Computed values

4H-carborundum, Au-for-Si substitution (AuSi), 4H polytype, charge 0, spin 3/2, on the hexagonal site of Si, about C3v symmetry, nucleus: Si with 4 C at 1.85 to 1.89 Å, 3.11 Å from the atom with the most spin, mean of 6 alike by HSE06 -> integrated spin magnetization in the atom's Voronoi volume 0.018 electrons, site-projected net spin of s character (PAW sphere) -0.001 electrons, p-orbital spin population in the atom's PAW sphere -0.003 electrons, atomic d spin population ρ$_{d}$ (PAW sphere) 0.011 electrons
ferroelectric orthorhombic hafnium(IV) oxide, Sc-for-Hf substitution paired with a Ti-for-Hf substitution (ScHf–TiHf), charge 0, spin 1/2, about C1 symmetry, nucleus: Ti with 7 O at 1.98 to 2.28 Å, part of the defect, 2.03 Å from the atom with the most spin by DD-PBE0 on HSE06 geometries (remark: a lower, rearranged state exists; the electron may be partly the host's own) -> integrated spin magnetization in the atom's Voronoi volume -0.033 electrons